DFT results

We ran hybrid DFT (HSE06) on K2Ir2Te3Se (Cm) (remark: doubtful: it includes the strain energy of another functional's geometry) and found that its energy of mixing from KIrTe2 and KIrSe2 in the R-3m structure is 16.53 meV/atom.

We ran hybrid DFT (HSE06) on IrKTeSe (No. 12) (remark: doubtful: it includes the strain energy of another functional's geometry) and found that its energy of mixing from KIrTe2 and KIrSe2 in the R-3m structure is 30.47 meV/atom.